PBE+D3(BJ) gives HfZrTaSe6 (Cm) a density of electronic states g(E) within roughly 0.2 eV on either side of the Fermi level of 0.316 states/eV per atom.